DFT results

According to vdW-DF-cx, nickel substituting for copper (site 4 of 5) in CoCu₇ (No. 10) (1 in 28) (remark: doubtful: it includes the strain energy of another functional's geometry) has an energy of substitution of -0.03 eV. At the N12 level, vanadium substituting for hafnium in Hf₆O (No. 148) (1 in 24) (remark: doubtful: it includes the strain energy of another functional's geometry) shows an energy of substitution of 1.13 eV. At the DFT (PBEsol) level, mercury substituting for gallium in Y₅Ir₂Ga (No. 69) (1 in 4) shows an energy of substitution of -0.21 eV. At the DFT (r2SCAN) level, thallium substituting for silicon in cubic BaSi₂ (1 in 32) (remark: doubtful: it includes the strain energy of another functional's geometry) shows an energy of substitution of 0.80 eV.